crystal; case; method; remark; Lu solution energy with bixbyite Lu2O3 as source and monoclinic HfO2 as sink [eV per Lu]; E_vac offset change vs. undoped film (dopant-side face − far face) [eV]
a free-standing (-111) film of 6 cation layers cut from monoclinic (P21/c) Hf0.5Zr0.5O2; Hf and Zr in alternate planes, bare, doped with 2 Lu for Hf and 1 O vacancy per 44 Å² cell, dopants in the second cation layer; LDA on r2SCAN+rVV10 geometries; "not checked against measurements; includes a move of the O vacancy to the surface"; 0.091; -0.69